First-principles data

DFT-r2SCAN gives BaAuSn (Imm2) a ΔHf of -0.81 eV/atom.
DFT-r2SCAN gives MgPdGa6 (C2/m) a NN Pd–Ga separation of 2.57 Å, a shortest Ga–Ga distance of 2.58 Å and a NN Mg–Pd separation of 2.78 Å.
r2SCAN+rVV10 predicts that Sr3Pt2Sb4 (C2/m) has an ωp of 2.52 eV, a square root of the mean-square Fermi velocity of 4.27 ×10⁵ m/s, a ρλ of 35.5 ×10⁻¹⁶ Ω m², a ħω_p,min of 1.98 eV, a Drude plasma energy (maximum over directions) of 3.09 eV and a resistivity–mean free path product along the best axis of 23.7 ×10⁻¹⁶ Ω m².
r2SCAN+U predicts that KTi(SO4)2·H2O (P2_1/m) has an absolute value of eQV_zz/h at the titanium nucleus of 45.0 MHz and a highest pure quadrupole resonance frequency of titanium of 8.98 MHz.
DFT-r2SCAN predicts that ordered YNbGe0.5Si0.5 (P4mm) has a zz component of the Nb electric-field-gradient tensor in its principal axis system of 0.87 ×10²¹ V/m², a Nb quadrupolar asymmetry parameter ηQ of 0.50, an absolute value of eQV_zz/h at the niobium nucleus of 6.74 MHz, a highest pure quadrupole resonance frequency of niobium of 1.10 MHz, a zz component of the Ge electric-field-gradient tensor in its principal axis system of -0.26 ×10²¹ V/m² and a Ge quadrupolar asymmetry parameter ηQ of 0.00.
DFT-HSE06 gives CuZnF4 (I-4) a calculated smallest valence-to-conduction band separation at the same k-point of 5.78 eV.
DFT-r2SCAN predicts that Y2Ru2Sn2C (C2/m) has a bulk resistivity times mean free path along the axis where the product is largest of 33.8 ×10⁻¹⁶ Ω m².
DFT-HSE06 predicts that Rb4BiF (Cmcm) has a calculated smallest valence-to-conduction band separation at the same k-point of 0.70 eV, a calculated fundamental gap including spin–orbit effects of 0.32 eV and a calculated SOC-corrected minimum direct gap of 0.32 eV.